{"formula": "ZrCo₂Si₅ (zirconium cobalt silicide)", "sg": "#65", "xc": "GGA-PBE", "volume [Å³/atom]": 14.2}
{"formula": "Rb₂HfO₃ (rubidium hafnium oxide)", "sg": "#63", "xc": "G0W0@r2SCAN (with r2SCAN's spin-orbit coupling added)", "theoretical least direct gap by G0W0 with spin-orbit coupling [eV]": 6.00, "theoretical excess of the least direct gap over the band gap by G0W0 with spin-orbit coupling [eV]": 0.04}
{"formula": "ordered K₂Cd₀.₅Zn₀.₅S₂", "sg": "#23", "xc": "r²SCAN", "electronic permittivity by r2SCAN": 3.64}
{"formula": "TmGaO₃ (thulium gallium oxide)", "sg": "#194", "xc": "r²SCAN", "formation energy [eV/atom]": -3.04}
{"formula": "Tl₆Au₅Te₆ (thallium gold telluride)", "sg": "#2", "xc": "r2SCAN+rVV10", "formation energy [eV/atom]": -0.19}
{"formula": "Ba₅Mg₂Th₂O₁₁ (barium magnesium thorium oxide)", "sg": "#139", "xc": "r²SCAN", "density [g/cm³]": 6.78, "energy above competing phases [meV/atom]": 21, "cohesive energy [eV/atom]": 6.06}
{"formula": "ZnZrB₂O₆", "sg": "#148", "xc": "GGA-PBE", "density [g/cm³]": 4.45, "energy above competing phases [meV/atom]": 50, "cohesive energy [eV/atom]": 6.34}
{"formula": "MgLiSbO₄", "sg": "#13", "xc": "GGA-PBE", "density [g/cm³]": 4.46, "energy above competing phases [meV/atom]": 23, "cohesive energy [eV/atom]": 4.54}
{"formula": "BaLaLuO4", "sg": "Pnma", "xc": "HSEsol", "net magnetic moment [μB/atom]": 0.00}
{"formula": "Na₂Li₅F₇ (sodium lithium fluoride)", "sg": "#2", "xc": "r2SCAN+rVV10", "volume [Å³/atom]": 9.6}
{"formula": "chalcopyrite BeSiN₂", "sg": "#122", "experiment": "BeSiN2 (wurtzite, P63mc): density = 3.24 g/cm³ (X-ray density)", "xc": "HSE06", "theoretical least direct gap [eV]": 4.87, "density [g/cm³]": 3.27, "energy above competing phases [meV/atom]": -137}
{"formula": "RhGeSe", "sg": "P21/c", "xc": "HSE06", "theoretical band gap [eV]": 0.00}
{"formula": "Mn₂V₅O₈ (manganese vanadium oxide)", "sg": "#5", "xc": "r2SCAN+U", "density [g/cm³]": 5.03, "energy above competing phases [meV/atom]": 94}
{"formula": "BaGaSnH (barium gallium tin hydride)", "sg": "#156", "xc": "GGA-PBE", "theoretical least direct gap [eV]": 0.10}
{"formula": "Ag3NSeO3", "sg": "R3c", "xc": "r²SCAN", "net magnetic moment [μB/atom]": 0.00}
{"formula": "Ba₂As (barium arsenide)", "sg": "#122", "xc": "r2SCAN+rVV10", "formation energy [eV/atom]": -1.13}